Calculations on the reaction SiH3(g) + Cl* → SiH3Cl(g) (abstraction by a radical) at a surface Si atom on Cl-covered Si(111) (1.15 nm² cell) with rev-vdW-DF2//r²SCAN+rVV10 (remark: not checked against measurements) yield an energy of adsorption of the unreacted species (exothermic taken as negative) of -0.17 eV, a reaction energy after byproduct desorption, relative to the separated reactants of -0.50 eV, a ΔE_rxn from separated reactants to products still adsorbed on the surface of -0.83 eV and a ΔE for desorption of the volatile product of 0.33 eV.
Calculations on the etch step (*CH2)2(*O)SiF + HCl(g) → (*CH2)(*O)SiClF + *CH3 (HCl breaking the Si-C back bond; CH2 in place of two of the site's O neighbours) on α-cristobalite SiO2(101) with 4.9 single silanols per nm² (1.63 nm² cell) with ωB97M-V//r²SCAN+rVV10 (remark: not checked against measurements) yield an adsorption energy of the unreacted molecule (negative = exothermic) of -0.46 eV, a reaction energy ΔE_r from the isolated reactants to the product of -0.01 eV and a reaction energy relative to the separated reactants, at the most favorable site found of -0.23 eV.
With HSE06-D3(BJ)//r²SCAN+rVV10, we obtain for the etch step (*GeH)(*Si)2SiH + HF(g) → (*GeH)(*Si)SiHF + *SiH (HF breaking the Si-Si back bond) on Si0.5Ge0.5(100)-(2×1), with one H on each dimer atom (at the Si that starts bonded to H at 1.49, Si at 2.35, Si at 2.36 and Ge at 2.46 Å, whose 2.36 Å bond breaks, 1.22 nm² cell) (remark: not checked against measurements; one random arrangement of the alloy) an adsorption energy of the pre-reaction complex (negative if exothermic) of -0.20 eV and an energy of the product state with respect to the non-interacting reactants of -0.43 eV.